Calculated properties

Calculations on MgHfPdAu (space group F-43m) with DFT-r2SCAN yield a R(450 nm) of 35 %, a R(550 nm) of 43 %, a R(633 nm) of 55 % and a R(650 nm) of 60 %.
With DFT-r2SCAN, we obtain for MgNiSn2 (space group Cmcm) a R(450 nm) of 58 %, a R(550 nm) of 60 %, a R(633 nm) of 62 % and a R(650 nm) of 63 %.
Calculations on LaCuAl2Si (space group I4mm) with DFT-r2SCAN yield a R(450 nm) of 56 %, a R(550 nm) of 54 %, a R(633 nm) of 52 % and a R(650 nm) of 54 %.
With DFT-r2SCAN, we obtain for Mg4AuGa3 (space group P4/mmm) a R(450 nm) of 60 %, a R(550 nm) of 90 %, a R(633 nm) of 93 % and a R(650 nm) of 93 %.